Ir7Rh3 (space group C2/m, No. 12) was studied in PBEsol, where its bulk elastic modulus equals 362 GPa.
Within PET-OMat-S (machine-learned potential), TiRhCuSn (space group F-43m, No. 216) (remark: doubtful: the cell is unstable against strain in DFT) is found to have a bulk elastic modulus of 150 GPa.
Ru2IrO6 (space group P-3m1, No. 164) was studied in PBEsol, where its bulk elastic modulus equals 318 GPa.
Within r²SCAN, Ru2RhCo3 (space group P3m1) is found to have a bulk elastic modulus of 254 GPa.